DFT results

CCSD(T)//PBE0-D3(BJ) run on the gas-phase reaction ScFCl2 → ScCl2 + F (remark: not checked against measurements) finished: ΔH_diss(298 K) of the bond = 655.0 kJ/mol
ωB97M-V//r2SCAN+rVV10 run on amorphous Si₃N₄ with 4.3 NH₂ and 4.3 NH per 100 Å² of surface, reaction Ru(tmm)(CO)3 → Ru(tmm)(CO)2* + CO (Ru(tmm)(CO)3 = tricarbonyl(trimethylenemethane)ruthenium) at a full inhibitor layer of benzoic acid (bound by PhCOOH + NH2* → C7H5O2* + NH3; 4.3 per nm²), 1.16 nm² surface unit cell (remark: not checked against measurements; from a constrained structure, not a true saddle; its edge-sharing tetrahedra may be unusually reactive; one patch of a glass that a learned potential made; the slab has a lower form) finished: transition-state energy relative to the separated reactants = 4.56 eV, Ea from the adsorbed state = 5.13 eV, transition-state energy difference between the inhibited and uninhibited surfaces (inhibited − uninhibited, each at its best site) = 3.71 eV
PBE0-D3(BJ)//ωB97X-D3(BJ) run on gas-phase negative ion formation via e⁻ + WO₂Cl → WO₂⁻ + Cl (remark: not checked against measurements) finished: thermodynamic energy threshold E_thr at 0 K = 2.80 eV
RPBE//rev-vdW-DF2 run on the reaction Mo(OH)N* + H* → MoN* + H2O* on Mo/N-terminated β-Mo2N(001) (remark: the program warned about an electronic state; the saddle is only one stage's, and another may be higher; DFT didn't follow the whole path) finished: activation energy relative to the separately adsorbed reactants = 2.07 eV
HSE06 on r2SCAN geometries run on amorphous InGaZnO₄ quenched at 3 K/ps, O atom (bonded to 2 In and 1 Ga at 1.81 to 2.13 Å), quenched sample no. 7, free of defects (remark: such values missed their lab check; a learned potential made the glass) finished: ¹⁷O quadrupolar coupling constant C_Q = 4.99 MHz
rev-vdW-DF2//r2SCAN+rVV10 run on initially bare NiSi(010), in the setting Pnma, whose b is the shortest axis, after adsorbing 14.2 F per nm², removal of one surface atom as Ni(g), 1.13 nm² cell (remark: not checked against measurements; a rebuilt layer, which a real surface needn't reach; an upper bound; the starting surface has a lower form) finished: removal energy at the easiest site found, with any ligands taken from the surface = 4.86 eV
r2SCAN+rVV10 run on clean Cu(111) surface, reaction Hf(NMe2)4 → C8H23HfN4* + H* (by C-H scission; Hf(NMe2)4 = tetrakis(dimethylamido)hafnium) at a full inhibitor layer of CF3COOH (bound by CF3COOH → C2O2F3* + ½ H2; 6.1 per nm²), 1.48 nm² surface unit cell (remark: a surface atom is drawn up, over an unknown barrier; an unconfirmed saddle; the inhibitors move aside, over an unknown barrier) finished: C–H distance between the reacting atoms in the transition state = 1.60 Å, H–Cu distance between the reacting atoms in the transition state = 1.78 Å, C–Cu distance between the reacting atoms in the transition state = 3.37 Å
HSE06 on r2SCAN+rVV10 geometries run on layered hexagonal (held flat) AlN with Lu on 33.3% of the cation sites, clamped to the wurtzite phase's (0001) plane at +2% biaxial strain, one quasi-random Al32Lu16N48 cell (remark: not checked against measurements) finished: total energy difference with respect to the wurtzite-phase film = 219.6 meV per formula unit